{"formula": "Zr4Si5P3", "sg": "#6", "xc": "PBE", "average DOS within approximately ±0.4 eV of the Fermi level [states/eV per atom]": 0.358}
{"formula": "TaCr2", "sg": "P63/mmc", "case": "at 5 GPa", "xc": "PBEsol", "average DOS within approximately ±0.4 eV of the Fermi level [states/eV per atom]": 0.938}